crystal & space group & theory & density [g/cc] & electronic DOS g(EF) [per eV per atom] \\
\hline
Tl3Rh & P4_2/mnm & r²SCAN & 12.08 & 0.601 \\